Ba2PbGeF12 (space group C2/m) was studied in PW91, where its average electron effective mass equals 1.35 m0.